First-principles data

1. alpha-sodium aluminate: DFT (PBEsol) theoretical band gap 4.99 eV
2. Zr2AlC MAX phase (space group P63/mmc): DFT (r2SCAN) formation energy -0.78 eV per atom
3. MgCdZn3O5 (space group R3m): DFT (LDA) (remark: doubtful: it includes the strain energy of another functional's geometry) formation energy -1.83 eV per atom
4. Hf<sub>3</sub>TiC<sub>2</sub>N<sub>2</sub> (space group No. 25): hybrid DFT (HSE06) density of states within about 0.2 eV of the Fermi level 0.181 states/eV per atom
5. In3GaSe2S2 (space group R3m), +2% biaxial strain in the (0001) plane: r2SCAN+D3(BJ)-ATM volume 27.5 Å³ per atom
6. HfZr<sub>3</sub>CN<sub>3</sub> (space group No. 221): HSE03 Poisson's ratio (Hill average) 0.218, longitudinal speed of sound in a polycrystal 7.691 km/s, transverse speed of sound in a polycrystal 4.617 km/s, elastic Debye temperature 663.2 K
7. calcium peroxide (space group No. 33), -2% biaxial strain in the (001) plane: r2SCAN+D3(BJ)-ATM (remark: without LO-TO splitting) highest zone-center phonon frequency 896 cm⁻¹
8. SnGe<sub>12</sub>Si<sub>3</sub> (space group No. 156), +3% biaxial strain in the (0001) plane: TM theoretical band gap 0.00 eV
9. Li<sub>2</sub>SOH<sub>2</sub> (space group No. 31): DFT (LDA) mean electron effective mass 0.52 electron masses
10. CdGa4P4Te (space group R3m): PET-OMat-S+D3(BJ) (machine-learned potential) (remark: without LO-TO splitting) highest zone-center phonon frequency 367 cm⁻¹
11. InGaBi<sub>2</sub>S<sub>2</sub> (space group No. 8), +1.12% shear strain between [001] and [010]: HSE06+D3(BJ) (remark: without LO-TO splitting) highest zone-center phonon frequency 298 cm⁻¹
12. In2GaAlSb4 (space group Cm): DFT (r2SCAN) lattice constant a 14.93 Å, lattice constant b 4.495 Å, lattice constant c 7.776 Å, density 5.258 g/cm³, mean distance to the nearest neighbour 2.707 Å, β of the conventional cell 100.1 °
13. HfZr<sub>2</sub>SiC<sub>4</sub> (space group No. 156), +0.75% biaxial strain in the (11-20) plane: DFT (LDA) energy relative to the unstrained cell 1.412 meV/atom, mean in-plane stress, positive in tension 2.117 GPa
14. Ti<sub>3</sub>MoW<sub>2</sub>Ge<sub>2</sub>Si (space group No. 38): DFT (PBEsol) density of states within about 0.4 eV of the Fermi level 0.754 states/eV per atom, shear modulus (Hill average) 85.75 GPa, Young's modulus (Hill average) 224.5 GPa, highest zone-centre vibration of the computed cell 471.3 cm⁻¹, energy of mixing from Ti3Mo3Ge2Si and Ti3W3Ge2Si in the P-62m structure -1.292 meV/atom, Poisson's ratio (Hill average) 0.309
15. Cs2GaCl5 (space group I4mm), on the lattice of Cs2InCl5: DFT (PBEsol) theoretical band gap 3.54 eV
16. Rb2OsO2F4 (space group C2/m), +1.5% shear strain between [010] and [100]: DFT (r2SCAN) energy relative to the unstrained cell 0.193 meV/atom, shear stress 0.252 GPa
17. Mg7Zn (space group Fm-3m): PET-MAD-S 1.6 (machine-learned potential) bulk modulus 40 GPa
18. Au<sub>2</sub>HgSiTe<sub>4</sub> (space group No. 121): PBEsol+U elastic constant C44 24.21 GPa, Poisson's ratio (Hill average) 0.370, longitudinal speed of sound in a polycrystal 3.126 km/s, transverse speed of sound in a polycrystal 1.422 km/s, elastic Debye temperature 153.2 K
19. Ba2ZnF6 (space group P-3m1), -1.5% uniaxial strain along [0001]: DFT (PBEsol) lowest optical phonon at the zone centre (negative if imaginary) -72.06 cm⁻¹, mean electronic relative permittivity 2.778, long-wavelength refractive index (mean over directions) 1.667, birefringence (extraordinary less ordinary index) 0.000
20. D022 VNi<sub>3</sub>: PBEsol+SOC density of states within about 0.2 eV of the Fermi level 0.674 states/eV per atom
21. La<sub>4</sub>Pd<sub>2</sub>Zn<sub>2</sub>BC (space group No. 139): DFT (r2SCAN) volume 23.3 Å³ per atom
22. Ca<sub>2</sub>AuZn<sub>3</sub> (space group No. 166): DFT (r2SCAN) formation energy -0.43 eV per atom
23. YPdGa<sub>2</sub> (space group No. 166): DFT (PBEsol) volume 18.8 Å³ per atom
24. MgIrPtZn (space group No. 216): rMS-RPBEl volume 14.3 Å³ per atom
25. sodium cadmium phosphate (space group No. 82), +3% biaxial strain in the (100) plane, other dimensions held: DFT (PBEsol) energy relative to the unstrained cell 9.200 meV/atom, mean in-plane stress, positive in tension 2.984 GPa
26. Y<sub>3</sub>Ni<sub>2</sub>Au (space group No. 123): DFT (r2SCAN) volume 20.5 Å³ per atom
27. cubic rubidium calcium chloride: optB88-vdW (remark: without LO-TO splitting) highest zone-center phonon frequency 291 cm⁻¹
28. BaPt<sub>3</sub>Ag<sub>2</sub> (space group No. 191): DFT (LDA) volume 19.2 Å³ per atom
29. ScAgSe<sub>2</sub> (space group No. 113): DFT (PBEsol) elastic constant C13 56.33 GPa, elastic constant C33 87.80 GPa, elastic constant C44 39.03 GPa, Poisson's ratio (Hill average) 0.300, longitudinal speed of sound in a polycrystal 4.222 km/s, transverse speed of sound in a polycrystal 2.256 km/s
30. BaSr<sub>2</sub>As<sub>2</sub> (space group No. 164): hybrid DFT (HSE06) (remark: doubtful) hole mass (harmonic mean over directions) 0.709 m_e
31. BaLu<sub>3</sub> (space group No. 123): DFT (PBEsol) bulk modulus 30 GPa
32. CoAg<sub>2</sub>Cu (space group No. 123): DFT (LDA) net magnetic moment 0.43 μB per atom